First-principles data

scalar-relativistic PBE0 predicts that the helium–scandium neutral-atom pair in isolation (lowest potential curve found, separated-atom asymptote set to zero) (remark: not checked against measurements) has an energy relative to the separated atoms at R = 1.2 Å of 6.937 eV, an energy relative to the separated atoms at R = 1.3 Å of 4.585 eV, an energy relative to the separated atoms at R = 1.4 Å of 3.053 eV, an energy relative to the separated atoms at R = 1.5 Å of 2.072 eV, an energy relative to the separated atoms at R = 1.6 Å of 1.451 eV and an energy relative to the separated atoms at R = 1.8 Å of 0.815 eV.

scalar-relativistic CCSD(T) gives the carbon–vanadium neutral-atom pair in isolation (lowest potential curve found, separated-atom asymptote set to zero) (remark: not checked against measurements) an energy relative to the separated atoms at R = 1.4 Å of -2.697 eV.

scalar-relativistic r2SCAN gives the chlorine–cobalt neutral-atom pair in isolation (lowest potential curve found, separated-atom asymptote set to zero) (remark: not checked against measurements; r2SCAN's free Co atom has a configuration that isn't the lowest in CCSD(T)) an energy relative to the separated atoms at R = 1.4 Å of 6.191 eV, an energy relative to the separated atoms at R = 1.5 Å of 2.167 eV, an energy relative to the separated atoms at R = 1.6 Å of -0.528 eV and an energy relative to the separated atoms at R = 1.8 Å of -3.172 eV.

scalar-relativistic MP2 predicts that the sulfur–rubidium neutral-atom pair in isolation (lowest potential curve found, separated-atom asymptote set to zero) (remark: not checked against measurements) has an energy relative to the separated atoms at R = 1.1 Å of 81.94 eV, an energy relative to the separated atoms at R = 1.2 Å of 53.93 eV, an energy relative to the separated atoms at R = 1.3 Å of 35.64 eV, an energy relative to the separated atoms at R = 1.4 Å of 23.84 eV, an energy relative to the separated atoms at R = 1.5 Å of 16.24 eV and an energy relative to the separated atoms at R = 1.6 Å of 11.24 eV.

scalar-relativistic MP2 gives an isolated pair of neutral Sr and Hf atoms (lowest electronic state found, relative to the separate atoms) (remark: not checked against measurements; lacks spin-orbit coupling, which matters here) an energy relative to the separated atoms at R = 1.8 Å of 9.174 eV, an energy relative to the separated atoms at R = 2 Å of 4.604 eV, an energy relative to the separated atoms at R = 2.2 Å of 2.861 eV, an energy relative to the separated atoms at R = 2.4 Å of 1.417 eV, an energy relative to the separated atoms at R = 2.6 Å of 0.702 eV and an energy relative to the separated atoms at R = 2.8 Å of 0.479 eV.

scalar-relativistic MP2 gives the strontium–cesium neutral-atom pair in isolation (lowest potential curve found, separated-atom asymptote set to zero) (remark: not checked against measurements) an energy relative to the separated atoms at R = 0.4 Å of 5597.6 eV, an energy relative to the separated atoms at R = 0.45 Å of 4003.2 eV, an energy relative to the separated atoms at R = 0.5 Å of 2975.9 eV, an energy relative to the separated atoms at R = 0.7 Å of 1031.9 eV, an energy relative to the separated atoms at R = 0.8 Å of 631.1 eV and an energy relative to the separated atoms at R = 0.9 Å of 409.2 eV.

scalar-relativistic LDA gives an isolated pair of neutral Mg and Mo atoms (lowest electronic state found, relative to the separate atoms) (remark: not checked against measurements) an energy relative to the separated atoms at R = 1.1 Å of 63.11 eV, an energy relative to the separated atoms at R = 1.2 Å of 41.30 eV, an energy relative to the separated atoms at R = 1.3 Å of 27.15 eV, an energy relative to the separated atoms at R = 1.4 Å of 18.18 eV, an energy relative to the separated atoms at R = 1.5 Å of 12.54 eV and an energy relative to the separated atoms at R = 1.6 Å of 8.946 eV.

scalar-relativistic r2SCAN gives the phosphorus–zirconium neutral-atom pair in isolation (lowest potential curve found, separated-atom asymptote set to zero) (remark: not checked against measurements) an energy relative to the separated atoms at R = 0.5 Å of 1164.0 eV, an energy relative to the separated atoms at R = 0.6 Å of 658.2 eV, an energy relative to the separated atoms at R = 0.7 Å of 406.6 eV and an energy relative to the separated atoms at R = 0.8 Å of 265.5 eV.